r2SCAN gives FeSTe [Pmn2$_{1}$, orthorhombic] an average Bader charge of Fe of 0.52 e, an average Bader charge of Te of 0.18 e and an average Bader charge of S of -0.70 e. r2SCAN gives AuMg$_{3}$Y$_{3}$Zn$_{2}$ [P-62m, hexagonal] an average Bader charge of Y of 1.53 e, an average Bader charge of Mg of 1.31 e, an average Bader charge of Au of -3.42 e and an average Bader charge of Zn of -2.54 e.